Computed values

We ran r2SCAN ΔSCF on r2SCAN+rVV10 geometries on a C atom (bonded to 2 O, and to Ge of the surface) of intact adsorbed CO2 on clean p(2×2)-reconstructed Si0.5Ge0.5(100) surface with asymmetric dimers (coverage 0.82 per nm²) (remark: one random arrangement of the alloy; less sure, as electrons probably drifted into a level that the hole pulls down) and found that its C 1s core ionization energy (relative to the vacuum level of the surface with no adsorbate, calibrated using one experimental peak) is 292.01 eV.